[La(H$_{2}$O)$_{9}$]3+ + F- = [LaF(H$_{2}$O)$_{8}$]2+ + H$_{2}$O (aqueous) by LC-ωPBE-D3(BJ)/SMD//B3LYP-D4 with no outer waters (remark: the same calculation in ωB97M-V/SMD missed its lab check; the method's mean absolute error on like measurements is 8.8 log units) → log₁₀ K$_{bind}$ (25 °C) 13.4
Mg in I4/mmm, tetragonal, r2SCAN-relaxed structure by r2SCAN + Boltzmann transport with a constant relaxation time (remark: this method missed its lab check on Hall coefficients for a constant mean free path; in the main functional it relaxed into a higher symmetry; the lattice has imaginary phonons at 295 K in one or more functionals) → 295 K ordinary Hall coeff. (low field, B along a, − for electrons, + for holes) -0.510 ×10⁻¹⁰ m³/C, ordinary Hall resistivity per unit field ρ$_{H}$/B at 295 K for weak B along c (negative for electron-like conduction) -0.511 ×10⁻¹⁰ m³/C, ordinary ⟨R$_{H}$⟩ (295 K, B → 0, orientation average) -0.511 ×10⁻¹⁰ m³/C